[r2SCAN+rVV10] single F atom on free-standing graphene, divacancy with 4 rim C → O substitutions (remark: r2SCAN+rVV10 missed the one such barrier measured): ETS for permeation (relative to the free atom) = 1.32 eV, energy relative to ½ F2 at the transition state for passing through = 2.16 eV, saddle-point energy for passage through the sheet, relative to the pristine-sheet adatom = 2.84 eV